{"formula": "LiSr4B3N6", "sg": "Im-3m, no. 229", "xc": "HSE06 hybrid DFT", "calculated direct band gap [eV]": 4.17}
{"formula": "Ti4C3As", "sg": "P63/mmc, no. 194", "case": "isolated Cu impurity", "xc": "r2SCAN meta-GGA", "copper heat of solution [eV]": 0.59, "copper solution energy E_sol at saturation [eV]": 0.59, "volume change per Cu solute atom [Å³]": -0.7, "excess of the dissolution enthalpy at saturation over its element-referenced value [eV]": 0.00}